Calculated properties

## perovskite SrTiO3 with 3 Sr replaced by Ba in a supercell of 4 formula units, lowest arrangement found, (110) film at +2% biaxial strain, space group Pm, pseudocubic axes a ≤ b
LDA results
remark: not checked against measurements; for one orientation of the dopants; the cell is polar, so this may be a frozen ferroelectric's response; omits the quantum motion that keeps real SrTiO3 non-polar; includes local shifts around the defects
ionic polarization from formal charges: 23.9 μC/cm²

## reaction Ti(CH3)Cp2* → Ti(CH3)(Cp)* + (Cp)* on Si-terminated C54-TiSi2(111)
harmonic transition-state theory on RPBE//rev-vdW-DF2 results
remark: a much lower path may exist; DFT didn't follow the whole path
log10 of the forward rate constant in s⁻¹ (200 °C): -2.0
log10 of the forward rate constant in s⁻¹ (300 °C): 0.6
log10 of the forward rate constant in s⁻¹ (400 °C): 2.5

## gas-phase dissociative electron attachment e⁻ + AlCl2(NMe3) → AlCl2⁻ + NMe3
ωB97M-V//ωB97X-D3(BJ) results
remark: not checked against measurements
thermochemical threshold energy at 0 K: -1.06 eV

## low-density amorphous structure of InGaZnO4 at 5.24 grams per cubic centimetre, Zn atom (neighbours O at 1.90, 1.98 and 2.06 Å; H at 1.62 Å; nearest metal Zn at 2.77 Å; 1.62 Å from the defect) at an O vacancy holding two H (charge 0; as two H on metals; the missing O was bonded to 2 In and 2 Zn; nearest metals In at 1.9 Å, In at 2.2 Å, Zn at 2.3 Å, Zn at 2.3 Å and Ga at 3.4 Å)
r2SCAN ΔSCF results
remark: not checked against measurements; a learned potential made the glass
core-level Zn 2p binding-energy shift (relative to its element's mean in the defect-free film): -0.04 eV

## reaction Rh(hfac)(CO)2(g) + 5/4 O2(g) → Rh(s) + CF3CHO(g) + 3/2 CF2O(g) + 1/2 CO2(g) + 3 CO(g), hfac: hexafluoroacetylacetonate
optB88-vdW//rev-vdW-DF2 results
remark: this method missed its lab check, putting depositions too far uphill
electronic reaction energy: -2.01 eV
reaction free energy with each gas at 1 bar (200 °C): -5.20 eV
reaction free energy with each gas at 1 bar (300 °C): -5.80 eV
reaction free energy with each gas at 1 bar (400 °C): -6.40 eV

## amorphous HfO2 with 6.7 OH/nm², reaction HfCl4 → HfCl3* + Cl* at a full inhibitor layer of butanethiol (bound by BuSH + OH* → C4H9S* + H2O; 3.3 per nm²), in-plane cell area 1.19 nm²
HSE06-D3(BJ)//r2SCAN+rVV10 results
remark: not checked against measurements; one patch of a glass that a learned potential made
reaction energy (from the separated reactants to the adsorbed products): -1.03 eV

## wurtzite AlN with Si on 6.25% of the cation sites and compensating vacancies on 2.08% of the cation sites, (0001) film at -2% biaxial strain, one quasi-random Al44Si3N48 cell
r2SCAN results
remark: the same calculation in r2SCAN+rVV10 missed its lab check
optical permittivity perpendicular to c: 4.14
optical permittivity along c: 4.38

## clean Co(0001) vs. amorphous HfO2 with 6.7 OH/nm², initial uptake of MoO2Cl2 after the inhibitor (dimethylamino)trimethylsilane (100 Pa; a full layer wherever it stays), partial pressure of the precursor: 10 Pa
transition-state theory on rev-vdW-DF2//r2SCAN+rVV10 (no better than guessing on published processes) results
remark: this method missed its lab check on sticking probabilities; first steps on ideal surfaces, not a film's selectivity; one patch of a glass that a learned potential made; this approach missed its lab check on selectivity; uptake on Co(0001) is rough
log10 of the uptake rate on Co(0001) over that on HfO2 (250 °C): 5.0

## clean (111) surface of copper, reaction Ru(tmm)(CO)3 → Ru(tmm)(CO)2* + CO* (Ru(tmm)(CO)3 = tricarbonyl(trimethylenemethane)ruthenium) at a full inhibitor layer of methanesulfonic acid (bound by MeSO3H → CH3SO3* + ½ H2; 5.4 per nm²), less one molecule per cell,, in-plane cell area 1.48 nm²
r2SCAN+rVV10 results
remark: not checked against measurements; from a constrained structure, not a true saddle; the inhibitors move aside, over an unknown barrier; the reference layer relaxed to a lower form
transition-state energy (relative to the separated reactants): 1.33 eV
activation barrier (from the adsorbed state): 1.96 eV
shift of the transition-state energy by the inhibitor (inhibited less uninhibited surface, each at its best site): 2.09 eV

## unsupported (110) nanosheet comprising 6 cationic layers of t-ZrO2 (P42/nmc), indices based on a 3.6 × 3.6 × 5.2 Å unit cell, bare surfaces
r2SCAN+rVV10 results
remark: not checked against measurements; it may have no barrier to the lower form; only metastable
surface energy (mean of both faces): 2.14 J/m²
energy relative to the bulk monoclinic (P21/c) phase: 649.0 meV per cation
energy above the lowest structure found for this film: 114 meV per cation
magnitude of the difference between its faces' vacuum levels: 0.01 eV

## SnNb3S6 (space group P6322), r2SCAN structure
r2SCAN+SOC results
mean Fermi velocity: 3.82 ×10⁵ m/s

## an O vacancy in amorphous Ga-Zn oxide (Ga:Zn = 2:1), 168-atom sample no. 5
r2SCAN results
remark: a learned potential made the glass; not checked against measurements; a lower path may be missing
long-range migration barrier from the deepest site (charge +2): 1.39 eV

## SiO2/Si0.5Ge0.5(001) system with the in-plane lattice parameter fixed to that of Si, O atom (bonded to 2 Si at 1.63 to 1.66 Å with an angle of 130°; 3.4 Å from the defect's centre; 0.8 Å into the amorphous SiO2 from the interface) at a Si dangling bond (backed by two Si and one Ge) (charge 0; spin moment 1 μB; 0.8 Å into the Si0.5Ge0.5 from the interface) in a stack
r2SCAN ΔSCF on HSE06 geometries results
remark: atoms' shifts narrowly missed their lab check; one small model of the interface; the alloy is an ordered stand-in; the mean of any spin-split line
core-level O 1s binding-energy shift (relative to the same atom without the defect): -0.02 eV

## gas-phase reaction C6H5NH2 + SiCl(OSiH3)3 → HCl + Si(OSiH3)3(NHC6H5), second reactant: a molecular model of a chloride; surface modeled: silica
transition-state theory with Eckart tunneling on PBE0-D3(BJ)//ωB97X-D3(BJ) results
remark: not checked against measurements
log10 of the rate constant in cm³ molecule⁻¹ s⁻¹ (100 °C, high-pressure limit): -23.8
log10 of the rate constant in cm³ molecule⁻¹ s⁻¹ (200 °C, high-pressure limit): -22.5
log10 of the rate constant in cm³ molecule⁻¹ s⁻¹ (300 °C, high-pressure limit): -21.6
log10 of the rate constant in cm³ molecule⁻¹ s⁻¹ (400 °C, high-pressure limit): -21.0

## SiH adsorbed on Mo(110) precovered with 6.2 Br per nm², 1.12 nm² cell
rev-vdW-DF2 results
remark: this method missed its lab check on clean surfaces
formation energy (against SiH4(g) and H2(g)): -1.07 eV
change in adsorption energy from the clean surface (positive if weaker): 0.43 eV

## the gas-phase dissociative electron attachment e⁻ + Y(vinyl)Cl2 → Y(vinyl)Cl + Cl⁻
ωB97M-V//ωB97X-D3(BJ) results
remark: not checked against measurements
thermochemical threshold energy at 0 K: 1.83 eV

## B2 RhGa (space group Pm-3m), r2SCAN structure
r2SCAN+SOC + Boltzmann transport with a constant mean free path results
remark: not checked against measurements
transverse orbital magnetoresistance Δρ/ρ (averaged over three axes, with field times mean free path at 100 T nm): 0.46 %
transverse orbital magnetoresistance Δρ/ρ (averaged over three axes, with field times mean free path at 1000 T nm): 22 %
longitudinal orbital magnetoresistance Δρ/ρ (averaged over three axes, with field times mean free path at 100 T nm): 0.059 %
longitudinal orbital magnetoresistance Δρ/ρ (averaged over three axes, with field times mean free path at 1000 T nm): 1.3 %

## elemental silicon-I, complex of a substitutional aluminum dopant and fluorine at an interstitial site (Al(Si)–F(i)), charge 0, atom: Si with 1 F at 1.69 Å and 3 Si at 2.33 Å, 1.7 Å from the defect
r2SCAN ΔSCF results
remark: such values missed their lab check; one k-point can split like atoms by about 0.3 eV; the frozen core may make Si's shifts 10 to 20% too large
core-level Si 2p binding-energy shift (relative to the perfect crystal): 1.30 eV
initial-state part of the Si 2p shift (relative to the perfect crystal): 1.08 eV
final-state (screening) part of the Si 2p shift (relative to the perfect crystal): 0.22 eV

## ZrO2 (polar orthorhombic Pca2₁) doped with La on 6.25% of the cation sublattice and charge-balanced by vacancies on 1.56% of O sites, film orientation (001), biaxial strain -3%, alloy model: one Zr30La2O63 SQS, domain state: single, tensor axes: 1 = long axis, 3 = P direction from the fluorite reference
r2SCAN results
remark: not checked against measurements; functionals disagree widely
piezoelectric constant d33,f of a clamped film (along its normal): -0.63 pm/V

## gas-phase ligand exchange Pt(acac)2 + AlCl3 → Pt(acac)Cl + Al(acac)Cl2, acac: acetylacetonate
transition-state theory with Eckart tunneling on PBE0-D3(BJ)//ωB97X-D3(BJ) results
remark: not checked against measurements; the pair may be trapped as a complex
log10 of the rate constant in cm³ molecule⁻¹ s⁻¹ (100 °C, high-pressure limit): -18.2
log10 of the rate constant in cm³ molecule⁻¹ s⁻¹ (200 °C, high-pressure limit): -17.6
log10 of the rate constant in cm³ molecule⁻¹ s⁻¹ (300 °C, high-pressure limit): -17.1
log10 of the rate constant in cm³ molecule⁻¹ s⁻¹ (400 °C, high-pressure limit): -16.8

## BaCu4As2 (space group R-3m)
r2SCAN results
lattice constant a (hexagonal axes): 4.184 Å
lattice constant c (hexagonal axes): 24.735 Å

## amorphous In-Ga oxide (In:Ga = 1:1), O atom (bonded to 4 In and 1 Ga; 2.96 Å from the defect) at interstitial H (charge -1; as H on metal; nearest metals Ga at 1.6 Å, In at 1.8 Å, Ga at 3.3 Å, In at 3.3 Å and In at 3.5 Å)
r2SCAN results
remark: not checked against measurements; a learned potential made the glass; usually not the lowest form at this charge; includes a lasting rearrangement of the glass; without the cell's charged background, about 0.2 eV higher per unit of positive charge; with the core hole its sign may differ
initial-state O 1s binding-energy shift (relative to its element's mean in the defect-free film): -0.42 eV
initial-state O 1s binding-energy shift (relative to the same atom without the defect): -0.10 eV

## amorphous Ga2O3, H on metal at an O vacancy holding one H (charge -1; with two electrons trapped on metals)
HSE06 on r2SCAN geometries results
remark: such values missed their lab check, which had only other elements; a learned potential made the glass; some sites include a lasting rearrangement of the glass; most sites are probably less stable than at charge +1
size of the quadrupole coupling C_Q of ²H (mean over 12 sites): 0.079 MHz
size of the quadrupole coupling C_Q of ²H (lowest of 12 sites): 0.060 MHz
size of the quadrupole coupling C_Q of ²H (highest of 12 sites): 0.103 MHz
scatter (1σ) of the size of the quadrupole coupling C_Q of ²H (over 12 sites): 0.013 MHz
size of the quadrupole coupling C_Q of ²H (mean over the 4 sites where it's bonded to 1 Ga): 0.081 MHz
size of the quadrupole coupling C_Q of ²H (mean over the 8 sites where it's bonded to 2 Ga): 0.078 MHz

## HfCl4 on GaN(0001), top Ga atoms three-quarters OH-terminated and one-quarter H2O-terminated, molecular adsorbate, areal density 0.95 nm⁻²
rev-vdW-DF2//r2SCAN+rVV10 results
remark: not checked against measurements; the slab has an unscreened polarization field; the surface is metastable, as it has a lower form; a bond of the surface opens
adsorption energy (negative if bound): -1.80 eV